{"compound": "(121) Ni₃Ca₂Si₅ surface", "space_group": "Ibam, no. 72", "system": "without spin polarization", "method": "r²SCAN", "surface energy [J/m^2]": 1.37}
{"compound": "(011̄5) Co₃Mg₂Si surface", "space_group": "R3̄m, no. 166", "method": "r²SCAN", "surface energy [J/m^2]": 1.91}
{"compound": "Pb₂MoO₅ (dilead molybdate)", "space_group": "C2/m, no. 12", "system": "(110) facet", "method": "r²SCAN", "surface energy [J/m^2]": 0.31}
{"compound": "(221) Co₈Mn₃Si₅ surface", "space_group": "Pm3̄m, no. 221", "method": "r²SCAN", "surface energy [J/m^2]": 2.58}
{"compound": "(010) Sr₂SnO₈H₈ surface", "space_group": "P2₁/c, no. 14", "method": "r²SCAN", "surface energy [J/m^2]": 0.42}
{"compound": "Cu2HgSnTe2S2", "space_group": "P1", "system": "(112) surface", "method": "r2SCAN+rVV10", "remark": "may be polar", "surface energy [J/m^2]": 0.49}
{"compound": "(101) GaCu₂BO₄ surface", "space_group": "I4̄, no. 82", "method": "r²SCAN", "surface energy [J/m^2]": 0.68}
{"compound": "(101̄) HfCu₂Ba₂S₅ surface", "space_group": "C2/m, no. 12", "method": "r²SCAN", "surface energy [J/m^2]": 0.37}
{"compound": "(112) Al₂PdTc surface", "space_group": "P4/mmm, no. 123", "method": "r²SCAN", "surface energy [J/m^2]": 2.33}
{"compound": "keithconnite (Pd₂₀Te₇)", "system": "(0001) facet", "method": "r²SCAN", "surface energy [J/m^2]": 0.85}
{"compound": "(130) Sc₄SbS₂ surface", "space_group": "Cmcm, no. 63", "method": "r²SCAN", "surface energy [J/m^2]": 0.79}
{"compound": "(101̄0) Ni3Ti-type Pd₃Hf surface", "method": "r²SCAN", "surface energy [J/m^2]": 1.99}
{"compound": "KTl(CN)₄ (potassium tetracyanothallate(III))", "space_group": "I4₁/a, no. 88", "system": "(100) facet", "method": "r2SCAN+rVV10", "surface energy [J/m^2]": 0.17}
{"compound": "(111̄) GdNaBr₄ surface", "space_group": "P2/c, no. 13", "method": "r2SCAN+rVV10", "surface energy [J/m^2]": 0.25}
{"compound": "(101) Na₃B₅O₈S surface", "space_group": "P2₁/c, no. 14", "method": "r²SCAN", "surface energy [J/m^2]": 0.58}
{"compound": "InSn16(BF4)7F28", "space_group": "Cm", "system": "(100) surface", "method": "r2SCAN+rVV10", "remark": "perhaps lowered by a distortion", "surface energy [J/m^2]": 0.24}
{"compound": "(110) Ga₃MoN₂₀O₅₆ surface", "space_group": "P1, no. 1", "method": "r2SCAN+rVV10", "remark": "perhaps lowered by a distortion", "surface energy [J/m^2]": 0.19}
{"compound": "(111̄) ordered CuBSe₀.₅S₁.₅ surface", "space_group": "C2, no. 5", "method": "r²SCAN", "surface energy [J/m^2]": 0.32}
{"compound": "Mn3Ru", "space_group": "Cmcm", "system": "(001) surface", "method": "r²SCAN", "surface energy [J/m^2]": 1.95}
{"compound": "(321) CsCl-type TlLa surface", "space_group": "Pm3̄m, no. 221", "method": "r²SCAN", "surface energy [J/m^2]": 0.78}
{"compound": "(201̄) Nb₅ZrC₅ surface", "space_group": "C2/m, no. 12", "method": "PBEsol", "surface energy [J/m^2]": 2.09}
{"compound": "Cu₃TaTe₄ (copper tantalum telluride)", "space_group": "P4̄3m, no. 215", "system": "(100) facet", "method": "r2SCAN+rVV10", "remark": "may be polar", "surface energy [J/m^2]": 0.68}
{"compound": "Th3Ni3Ge4", "space_group": "I-43d", "system": "(100) surface, no spin", "method": "r²SCAN", "surface energy [J/m^2]": 1.32}
{"compound": "(102) AlCu₃S₄ surface", "space_group": "I4̄2m, no. 121", "method": "r²SCAN", "surface energy [J/m^2]": 0.60}